* gas-phase dissociative electron attachment e⁻ + Mo(NtBu)H2 → MoH2 + NtBu⁻: PBE0-D3(BJ)//ωB97X-D3(BJ) (remark: not checked against measurements) thermochemical threshold Eth(0 K) 4.07 eV
* dissociation of an isolated Si(O)HBr molecule into SiHBr and O⁻ upon capture of a free electron: r²SCAN-D4//ωB97X-D3(BJ) (remark: not checked against measurements) thermochemical threshold Eth(0 K) 4.68 eV
* gas-phase dissociative ionization e⁻ + HfCp(OH)2 → Hf(OH)2⁺ + Cp + 2 e⁻: r²SCAN-D4//ωB97X-D3(BJ) (remark: not checked against measurements) thermochemical threshold Eth(0 K) 10.68 eV
* the gas-phase dissociative electron attachment e⁻ + H2SO4 → SO2(OH)⁻ + OH, parent molecule: sulfuric acid: ωB97M-V//ωB97X-D3(BJ) (remark: not checked against measurements) thermochemical threshold Eth(0 K) 0.58 eV
* F-loss channel forming B(NH2)2⁻ in DEA to gaseous BF(NH2)2: PBE0-D3(BJ)//ωB97X-D3(BJ) (remark: not checked against measurements) thermochemical threshold Eth(0 K) 7.11 eV
* gas-phase dissociative electron attachment e⁻ + MgHEt → MgEt + H⁻: ωB97M-V//ωB97X-D3(BJ) (remark: not checked against measurements) thermochemical threshold Eth(0 K) 2.24 eV
* the gas-phase ion-pair formation e⁻ + 4-CF3C6H4NH2 → C6H6N⁺ (SMILES Nc1cc[c]cc1) + CF3⁻ + e⁻, parent molecule: 4-(trifluoromethyl)aniline: r²SCAN-D4//ωB97X-D3(BJ) (remark: not checked against measurements) thermochemical threshold Eth(0 K) 10.47 eV
* gas-phase dissociative ionization e⁻ + Mo(allyl)(CO) → Mo(allyl)⁺ + CO + 2 e⁻: PBE0-D3(BJ)//ωB97X-D3(BJ) (remark: not checked against measurements; a ground state's spin is unsure) thermochemical threshold Eth(0 K) 7.74 eV
* the gas-phase dissociative electron attachment e⁻ + P(OMe)2 → P(OMe)⁻ + OCH3: CCSD(T)//ωB97X-D3(BJ) (remark: not checked against measurements) thermochemical threshold Eth(0 K) 2.93 eV
* dissociative attachment of a free electron to an isolated TeF molecule producing Te and F⁻: r²SCAN-D4//ωB97X-D3(BJ) (remark: not checked against measurements) thermochemical threshold Eth(0 K) 0.24 eV
* SiCl⁺ + SH + 2e⁻ channel in electron ionization of gas-phase SiCl(SH): r²SCAN-D4//ωB97X-D3(BJ) (remark: not checked against measurements) thermochemical threshold Eth(0 K) 11.09 eV
* gas-phase electron-impact dissociative ionization Ni(OAc)2 + e⁻ → OAc⁺ (rearranged) + Ni(OAc) + 2e⁻: ωB97M-V//ωB97X-D3(BJ) (remark: not checked against measurements; a ground state's spin is unsure) thermochemical threshold Eth(0 K) 11.82 eV
* the gas-phase dissociative ionization e⁻ + SiHFCl → SiFCl + H⁺ + 2 e⁻: PBE0-D3(BJ)//ωB97X-D3(BJ) (remark: not checked against measurements) thermochemical threshold Eth(0 K) 15.59 eV
* dissociative ionization of gaseous ZrCl3(OCH2CF3) into ZrCl2(OCH2CF3) + Cl⁺ + 2 e⁻ by electron impact: PBE0-D3(BJ)//ωB97X-D3(BJ) (remark: not checked against measurements) thermochemical threshold Eth(0 K) 17.90 eV
* the gas-phase dissociative electron attachment e⁻ + Ga(CH2SiMe3)Cl2 → Ga(CH2SiMe3)Cl⁻ + Cl: ωB97M-V//ωB97X-D3(BJ) (remark: not checked against measurements) thermochemical threshold Eth(0 K) 2.29 eV
* dissociation of an isolated TaOBr2 molecule into TaBr2 and O⁻ upon capture of a free electron: r²SCAN-D4//ωB97X-D3(BJ) (remark: not checked against measurements; a ground state's spin is unsure) thermochemical threshold Eth(0 K) 6.77 eV